First-principles data

crystal & space group & case & functional & remark & ¹⁸³W A-tensor principal component with the smallest absolute value [MHz] & ¹⁸³W A-tensor principal component with the second-largest absolute value [MHz] & ¹⁸³W hyperfine coupling A$_{zz}$ (principal component with the largest absolute value) [MHz] \\
\hline
HfZrO4 & Pc & W on Hf's site, polar orthorhombic phase, Hf and Zr in alternate (001) planes, charge 0, spin 1, about C1 symmetry, nucleus: W with 7 O at 2.03 to 2.26 Å, part of the defect and with the most spin & HSE06 & transition-metal guests' couplings missed their lab check; much of the isotropic part may be the PAW potential's error; the PAW potential made test molecules' isotropic parts too large; the orbital term is left out, and may be large; the isotropic part lacks core polarization; in a test radical the isotropic part was over 25% off the all-electron value & -164 & -190 & -193 \\
monoclinic HfO2 & P21/c & W on Hf's site next to interstitial O, charge -1, spin 1/2, about C1 symmetry, nucleus: W with 8 O at 1.96 to 2.33 Å, part of the defect and with the most spin & HSE06 & transition-metal guests' couplings missed their lab check; much of the isotropic part may be the PAW potential's error; the PAW potential made test molecules' isotropic parts too large; the orbital term is left out, and may be large; the isotropic part lacks core polarization; in a test radical the isotropic part was over 25% off the all-electron value & -98.0 & -183 & -204 \\